First-principles data

Crystal & Space group & System & Method & Result \\
\hline
MgZnO2 & Pmn21 & -1.5% uniaxial strain along [001] & PBE & strain-induced change in total energy 1.052 meV/atom; applied uniaxial stress (σ > 0 for tension) -1.710 GPa \\
Tb$_{3}$Ni$_{6}$Al$_{2}$ & Im$\bar{3}$m, #229 & - & PBE & volume 16.1 Å^3/atom \\